DFT results

## Co3Cu3Sn2 [R3m]
LDA results
crystallographic density D_x: 9.039 g cm⁻³
average distance from each atom to its closest neighbor: 2.408 Å
lattice constant a: 3.926 Å
length of lattice vector c: 24.97 Å
Cu-site bond distance averaged over the first neighbor shell: 2.585 Å